DFT results

According to r2SCAN, tetragonal In2Sc4C (space group I4/mmm, tetragonal) (in the Sc4In2O lattice) has a density of states within about 0.2 eV of the Fermi energy of 0.981 states/eV per atom.